Task: estimate the r2SCAN result for grain-boundary O in fcc Cu (Σ13 symmetric tilt, plane (431), axis [-111]) (solute concentration per unit boundary area: 1.02 nm⁻²) (remark: this method missed its lab check).
Answer: strongest-binding-site segregation energy, relative to the most stable site in bulk Cu (negative if bound) -1.21 eV